Simulation summary

Within HSE06, CaAgTaS₄ (Cmcm, #63) is found to have a calculated energy band gap of 2.76 eV.